With optB88-vdW//rev-vdW-DF2, we obtain for the NH* adlayer on β-Mo2N(001) (Mo/N termination) (slab area 1.08 × 10⁻¹⁴ cm² per cell) (remark: not checked against measurements; the surface itself rearranges) a ΔEf per adsorbate at 9.3 nm^-2 vs. NH3(g) and H2(g), mean of -0.14 eV and a ΔEf per adsorbate at 11.1 nm^-2 vs. NH3(g) and H2(g), mean of 0.00 eV.

With optB88-vdW//rev-vdW-DF2, we obtain for SiH(ads) on CoSi(100), mixed Co–Si termination (slab area 1.17 × 10⁻¹⁴ cm² per cell) (remark: not checked against measurements; a forced packing, past saturation) a ΔEf per adsorbate at 15.4 nm^-2 vs. SiH4(g) and H2(g), mean of 0.03 eV.